Simulation summary

Crystal, Symmetry, Case, Theory, Remark, Formation energy with Fermi level in mid gap [eV]
Mg3Se2S, Cc, "bromine at the selenium position, 4a site (0.38, 0.08, 0.13), most favorable growth conditions for the defect", r2SCAN+rVV10 with HSE06 band edges, -, -0.35
LiAgBi2S4, P2/m, "S vacancy, site 2m at 0.24 0 0.75, in the growth that favours it most", r2SCAN with HSE06 band edges, further charges may be stable, 1.28
Mg6CdZnO8, P4/mmm, "Li on Zn's site, in the growth that favours it most", r2SCAN with HSE06 band edges, -, -0.96
alpha-ZnP2O6, C2/c, "dysprosium at the zinc position, under the most favorable growth conditions for the defect", r2SCAN with HSE06 band edges, -, 0.97
HfInCuS4, Imma, "hydrogen interstitial, under the most favorable growth conditions for the defect", r2SCAN with HSE06 band edges, -, 1.15
beta-Ge3N4, P63/m, "missing germanium atom, equilibrated with the crystal's decomposition phases", r2SCAN with HSE06 band edges, -, 6.42
MgCd2Se2S, Cmc21, "Cd vacancy, in the growth that favours it most", r2SCAN+rVV10 with HSE06 band edges, -, 1.90
monoclinic WZnSr2O6, -, "lithium at the strontium position, under the most favorable growth conditions for the defect", r2SCAN with HSE06 band edges, "The perfect crystal gains by a distortion that a defect or a carrier set off in another calculation, so it is probably unstable at 0 K, and these numbers are for the undistorted form", 1.13